Computed values

compound, symmetry, theory, optical transmission window width above the lowest-energy plasmon [eV], spectral width of the hyperbolic region [eV], chroma in the L*a*b* color space, perceptual lightness L*, a* (redness/greenness), b*
cubic Ba2 Cu1 Hg1, Fm3̄m, DFT (r2SCAN), 0.00, 0.00, 12, 71, -3, -11
monoclinic S7 Y5, C2/m, DFT (r2SCAN), 0.16, 0.54, 9, 46, -1, -9
cubic Li1 Sb1 Sn1, F4̄3m, DFT (r2SCAN), 0.00, 0.00, 1, 96, 0.00, 1
tetragonal Ag1 Cl3 Cs1, I4/mmm, DFT (r2SCAN), 0.00, 0.00, 44, 47, 9, 43
cubic O3 Ra1 Ta1, Pm3̄m, DFT (r2SCAN), 3.05, 0.00, 85, 63, 54, 66
tetragonal Hf1 Lu1 N2, I4₁/amd, DFT (r2SCAN), 0.37, 0.00, 90, 87, -4, 90
NaCl-type ZnTe, -, r²SCAN+rVV10, 0.74, 0.00, 10, 72, -3, -9
cubic Lu1 Te4 Y3, Pm3̄m, DFT (r2SCAN), 0.00, 0.00, 50, 65, 10, 49
hexagonal B3 C3 Ca1, P6̄2m, r²SCAN+rVV10, 0.28, 1.66, 23, 49, 7, -22
monoclinic F2 Pb1 Te2 Tl1, P2₁/m, r²SCAN+rVV10, 0.00, 2.40, 34, 84, -10, 33
Pt4Al5Si3, P-43m, DFT (r2SCAN), 0.00, 0.00, 58, 85, 3, 58
BiF4, I4/mmm, r²SCAN+rVV10, 1.43, 1.69, 46, 40, 43, 17
BaMgGeBi, I4/mmm, r²SCAN+rVV10, 0.00, 1.10, 28, 64, 28, -5
MgAgSb, F-43m, DFT (r2SCAN), 0.06, 0.00, 8, 72, 1, -8
rhombohedral Al1 Li5 Sn1 Zn1, R3m, DFT (r2SCAN), 0.00, 0.00, 16, 60, 3, -15
tetragonal Bi1 Lu2 O2, I4/mmm, r²SCAN+rVV10, 0.52, 1.99, 49, 71, 20, 45
Ca3BiF4, P4/mmm, r²SCAN+rVV10, 1.15, 2.16, 75, 80, -10, 75
rhombohedral Cu6 Na1 Se4, R3̄m, r²SCAN+rVV10, 0.00, 0.10, 11, 62, -1, 11
orthorhombic Br1 Te4 Tl2, Cmmm, r²SCAN+rVV10, 0.00, 2.45, 13, 86, -5, 13
hexagonal Mo1 Nb1 S4, P6̄m2, DFT (r2SCAN), 0.17, 0.29, 9, 66, 0.00, -9
cubic O3 Tl1 W1, Pm3̄m, DFT (r2SCAN), 0.47, 0.00, 27, 37, -3, -27
AcBiTe, P4/nmm, DFT (r2SCAN), 0.00, 1.56, 18, 54, 15, -9
Na2Nb3O6, P-62m, DFT (r2SCAN), 1.47, 0.58, 9, 55, -2, -9
orthorhombic Na3 Sb2 Sn1, Cmmm, r²SCAN+rVV10, 0.00, 1.82, 1, 85, -1, -1